optB88-vdW//rev-vdW-DF2 predicts that an adlayer of Cp on Ni/Si-terminated NiSi(010) (axes b < a < c) (slab area 1.16 × 10⁻¹⁴ cm² per cell) (remark: not checked against measurements) has a mean formation energy per adsorbate (0.9 per nm², against CH4(g) and H2(g)) of 4.25 eV, a mean formation energy per adsorbate (1.7 per nm², against CH4(g) and H2(g)) of 4.41 eV, a mean formation energy per adsorbate (2.6 per nm², against CH4(g) and H2(g)) of 4.53 eV and a mean formation energy per adsorbate (3.5 per nm², against CH4(g) and H2(g)) of 4.77 eV.